Simulation summary

[RPBE] the Y vacancy on Al/Y-terminated C15 Al2Y(110), ideal cut, lowest-energy termination (remark: not checked against measurements; this ideal face wouldn't be stable in equilibrium): E_form^eff (T = 300 °C, vs. bulk crystal at exact stoichiometry) = 0.34 eV
[RPBE] the Al vacancy on Al-terminated D513 Ni2Al3(10-11), ideal cut, lowest-energy termination (remark: not checked against measurements): E_form^eff (T = 300 °C, vs. bulk crystal at exact stoichiometry) = 0.42 eV
[RPBE] RuSi [Pm-3m], Si vacancy (remark: the same calculation in r2SCAN missed its lab check on diffusion in compounds): defect formation energy (effective), E_f^eff, for the on-stoichiometry crystal at 300 °C = 0.66 eV
[r2SCAN meta-GGA] CaSi [#63], Si_{i} center (remark: not checked against measurements; uses lower magnetic states in which it wasn't relaxed): defect formation energy (effective), E_f^eff, for the on-stoichiometry crystal at 300 °C = 2.56 eV
[RPBE] isolated Al adatom on tetragonal D0_22 Al3Hf(112) with Al termination, lowest-energy displacement pattern found for the top atoms in the termination's own unit cell (remark: not checked against measurements; uses lower magnetic states in which it wasn't relaxed): E_form^eff (T = 300 °C, vs. bulk crystal at exact stoichiometry) = 0.45 eV
[r2SCAN meta-GGA] adsorbed Si atom on Si/Ta-terminated Ta2Si(101) (CuAl2 structure), without reconstruction, thermodynamically most stable termination (remark: not checked against measurements; this ideal face wouldn't be stable in equilibrium): E_form^eff (T = 300 °C, vs. bulk crystal at exact stoichiometry) = -1.48 eV
[RPBE] W5Si3 [#140], V_{W} center (remark: the same calculation in r2SCAN missed its lab check on diffusion in compounds): defect formation energy (effective), E_f^eff, for the on-stoichiometry crystal at 300 °C = 0.36 eV
[DFT (PBEsol)] ScAl [Pm-3m], interstitial Sc (remark: not checked against measurements; its lowest form is Sc on Al's site plus Al interstitial): defect formation energy (effective), E_f^eff, for the on-stoichiometry crystal at 300 °C = 3.87 eV, binding energy of the complex (energy released on pairing) for Sc on Al's site and Al interstitial = 0.24 eV